Within r2SCAN+rVV10, ZrO2:Sn (Pca2₁, Sn on 6.25% of cation sites) ((111) film at 0% biaxial strain, one quasi-random Zr30Sn2O64 cell) is found to have a mean Born effective charge of Sn of 4.61 e, a mean Born effective charge of Zr of 5.36 e and a mean Born effective charge of O of -2.66 e.